First-principles data

crystal; space group; system; theory; remark; result; measured
trigonal Ga2InP3; P3m1, no. 156; tin atom occupying a gallium lattice site (Sn_{Ga}) (site 1 of 2), 1 in 8; r2SCAN; doubtful; substitution energy 1.76 eV; -
WMoO6; Pm; -; PBE0@PBE; -; calculated smallest direct gap 4.654 eV; -
Li2ZrTeO6; R3; Hg substituting for Li (site 2 of 2), 1 in 8; WC; doubtful: it includes the strain energy of another functional's geometry; substitution energy 5.10 eV; -
rhombohedral nickel monoaluminide(10-10) surface; R-3m, no. 166; 6.3 Å film; r2SCAN; -; density of states within about 0.2 eV of the Fermi level 0.596 states/eV per atom; -
rhombohedral TiHfC2; R-3m, no. 166; -; LDA; -; density of states within about 0.2 eV of the Fermi level 0.150 states/eV per atom; -
HfZrSn4S8Se4; Cm; -; PBE+D3(BJ); -; "hole mass (harmonic mean over directions) 0.357 m_e; energy of mixing from HfSn2S4Se2 and ZrSn2S4Se2 in the P3m1 structure 0.109 meV/atom"; -
zinc-blende BP; F-43m; (110) surface, 9.5 Å film; PBE; -; surface energy 1.95 J/m2; -
monoclinic RuAs4(0 1 0) surface; P2_1/c, no. 14; 5.1 Å film; r2SCAN+rVV10; -; calculated band gap 0.00 eV; -
Ge3N4; I-43d; neutral Ge vacancy, 28-atom cell; HSE06; -; "calculated gap between filled and empty levels 1.550 eV; net spin moment of the cell 4 μB; largest spin moment on one atom 0.576 μB"; -
antifluorite magnesium germanide(1 1 1) surface; Fm-3m, no. 225; 7.3 Å film; HSE06+D3(BJ); -; calculated smallest direct gap 1.337 eV; bulk Mg2Ge (antifluorite, Fm-3m): smallest direct gap 1.64 eV (E0 transition at k = 0, tentative assignment, electroreflectance)
orthorhombic Hf3P2SeS2; Amm2, no. 38; -; PET-OMat-S (machine-learned potential); -; volume 20.0 Å³/atom; -
HgMg4Te5; I-4; (100) surface, 5.1 Å film; RPBE; -; calculated smallest direct gap 2.138 eV; -